Fe2GeO5 in Cmcm | r²SCAN+U | oxygen 2p occupation number per atom 5.1 | band center ε_2p − E_VBM of occupied O states -2.91 eV